Computed values

Formula  System  Theory  Remark  Free-energy change ΔG from reactants to products at 25 °C [kJ mol⁻¹]
CH3C(O)OOH + Si(OH)(CH3)(SiH3)2 reaction yielding CH3COOH + Si(OH)(CH3)(SiH3)(OSiH3) in water  solutes in molecular (undissociated) form, 1 M in pure water, implicit solvation only  ωB97M-V/C-PCM//B3LYP-D4  checked against only a few measurements  -538.4